compound & symmetry & method & result \\
\hline
PbFe$_{3}$(P$_{2}$O$_{7}$)$_{2}$ & P2$_{1}$/c & r²SCAN+U shifted to the HSE06 gap & static refractive index n(0) 1.78; high-frequency dielectric constant ε$_{∞}$ 3.17; refractive index at 589 nm 1.81; Δn (long-wavelength limit) 0.022; birefringence at 589 nm 0.023; Abbe's number 46 \\
Ag$_{2}$MgSiS$_{4}$ & I-4 & r²SCAN shifted to the HSE06 gap & static refractive index n(0) 2.27; high-frequency dielectric constant ε$_{∞}$ 5.13; refractive index at 589 nm 2.37; Δn (long-wavelength limit) 0.053; birefringence at 589 nm 0.061; Abbe's number 17 \\
C8H24Br2N4 & P21/c & r²SCAN+rVV10 shifted to the HSE06 gap & static refractive index n(0) 1.64; high-frequency dielectric constant ε$_{∞}$ 2.69; refractive index at 589 nm 1.66; Δn (long-wavelength limit) 0.012; birefringence at 589 nm 0.013; Abbe's number 51 \\
Ba$_{2}$VO(PO$_{4}$)$_{2}$ & C2/c & r²SCAN+U shifted to the HSE06 gap & static refractive index n(0) 1.69; high-frequency dielectric constant ε$_{∞}$ 2.86; refractive index at 589 nm 1.71; Δn (long-wavelength limit) 0.063; birefringence at 589 nm 0.065; Abbe's number 52 \\
CsRbGeOSeS & C2/m & r²SCAN+rVV10 shifted to the HSE06 gap & static refractive index n(0) 1.86; high-frequency dielectric constant ε$_{∞}$ 3.47; refractive index at 589 nm 1.92; Δn (long-wavelength limit) 0.227; birefringence at 589 nm 0.265; Abbe's number 22 \\
Ba4TiSn3Si12O36 & P312 & r²SCAN shifted to the HSE06 gap & static refractive index n(0) 1.65; high-frequency dielectric constant ε$_{∞}$ 2.72; refractive index at 589 nm 1.67; Δn (long-wavelength limit) 0.009; birefringence at 589 nm 0.008; Abbe's number 58 \\
Li$_{4}$Sr$_{3}$Ge$_{2}$N$_{6}$ & C2/m & r²SCAN shifted to the HSE06 gap & static refractive index n(0) 2.19; high-frequency dielectric constant ε$_{∞}$ 4.82; refractive index at 589 nm 2.28; Δn (long-wavelength limit) 0.074; birefringence at 589 nm 0.094; Abbe's number 19 \\
SrCrO$_{3}$ & P2$_{1}$/m & r²SCAN+U shifted to the HSE06 gap & static refractive index n(0) 2.52; high-frequency dielectric constant ε$_{∞}$ 6.35; refractive index at 589 nm 3.18; Δn (long-wavelength limit) 0.399; birefringence at 589 nm 1.118; direct-transition absorption onset at α = 1 × 10⁴ cm⁻¹ 2.12 eV \\
C$_{14}$H$_{13}$N$_{3}$O$_{4}$S$_{2}$ & P-1 & r²SCAN+rVV10 shifted to the HSE06 gap & static refractive index n(0) 1.89; high-frequency dielectric constant ε$_{∞}$ 3.58; refractive index at 589 nm 2.02; Δn (long-wavelength limit) 0.570; birefringence at 589 nm 0.802; direct-transition absorption onset at α = 1 × 10⁴ cm⁻¹ 2.94 eV \\
FrMnInF$_{6}$ & Imma & r²SCAN+U shifted to the HSE06 gap & static refractive index n(0) 1.50; high-frequency dielectric constant ε$_{∞}$ 2.24; refractive index at 589 nm 1.51; Δn (long-wavelength limit) 0.007; birefringence at 589 nm 0.007; Abbe's number 53 \\
C$_{13}$H$_{10}$ClNO$_{3}$S & P-1 & r²SCAN+rVV10 shifted to the HSE06 gap & static refractive index n(0) 1.80; high-frequency dielectric constant ε$_{∞}$ 3.23; refractive index at 589 nm 1.84; Δn (long-wavelength limit) 0.211; birefringence at 589 nm 0.233; Abbe's number 23 \\
Ba2InNpO6 & Fm-3m & r²SCAN shifted to the HSE06 gap & static refractive index n(0) 1.99; high-frequency dielectric constant ε$_{∞}$ 3.96; refractive index at 589 nm 2.03; Abbe's number 34; direct-transition absorption onset at α = 1 × 10⁴ cm⁻¹ 3.18 eV; calculated excess of the optical onset over the energy gap 0.26 eV \\